Task: estimate the optB88-vdW//r²SCAN+rVV10 result for the reaction O-H* + Ru(EtCp)2 → O-Ru(EtCp)* + EtCpH (Ru(EtCp)2 = bis(ethylcyclopentadienyl)ruthenium) at a full inhibitor layer of butylphosphonic acid (bound by BuPO3H2 + OH* → PC4H10O3* + H2O; 0.7 per nm²) on methylated amorphous SiO2 (a model of SiOCH), with 2.8 Si-CH3 and 1.4 OH per nm² (1.45 nm² cell) (remark: not checked against measurements; one patch of a glass that a learned potential made; the slab may have a lower form).
Answer: transition-state energy relative to the separated reactants 1.33 eV, activation energy from the adsorbed state 2.49 eV, shift of the transition-state energy by the inhibitor, inhibited less uninhibited surface, each at its best site 0.52 eV, E(adsorbed products) − E(separated reactants) 0.50 eV and ΔE_r for non-interacting reactants going to non-interacting products 2.02 eV

Task: estimate the r²SCAN+rVV10 result for the reaction [C2H5S]* + Ru(tmm)(CO)3 → [C2H5S]Ru(tmm)(CO)2* + CO (Ru(tmm)(CO)3 = tricarbonyl(trimethylenemethane)ruthenium) at a full inhibitor layer of ethanethiol (bound by EtSH → C2H5S* + ½ H2; 6.3 per nm²), less one molecule per cell, on clean Ru(0001) surface (1.57 nm² surface unit cell) (remark: not checked against measurements; other bonds change too; the top may be a constrained point on the way into the layer).
Answer: transition-state energy relative to the separated reactants 2.23 eV

Task: estimate the r²SCAN+rVV10 result for the reaction Hf(OtBu)4 → C16H35HfO4* + H* (by C-H scission; Hf(OtBu)4 = tetrakis(tert-butoxo)hafnium) at a full inhibitor layer of butanal (bound by butanal → C4H7O* + ½ H2; 4.0 per nm²), less one molecule per cell, on bare W(110) (1.48 nm² cell) (remark: not checked against measurements).
Answer: transition-state energy relative to the separated reactants -0.14 eV, activation energy from the adsorbed state 1.01 eV, shift of the transition-state energy by the inhibitor, inhibited less uninhibited surface, each at its best site 2.77 eV and E(adsorbed products) − E(separated reactants) -1.15 eV

Task: estimate the optB88-vdW//r²SCAN+rVV10 result for the reaction [C5H7O2]* + RuCpEt(CO)2 → [C5H7O2]Ru(C5H5)Et(CO)* + CO (RuCpEt(CO)2 = dicarbonyl(cyclopentadienyl)(ethyl)ruthenium) at a full inhibitor layer of acetylacetone (enol) (bound by Hacac + NH2* → C5H7O2* + NH3; 3.4 per nm²) on a-Si3N4 with 4.3 NH2/nm² and 4.3 NH/nm² (1.16 nm² surface unit cell) (remark: not checked against measurements; an unconfirmed saddle; its edge-sharing tetrahedra may be unusually reactive; one patch of a glass that a learned potential made; the slab has a lower form).
Answer: transition-state energy relative to the separated reactants 1.30 eV and activation energy from the adsorbed state 2.13 eV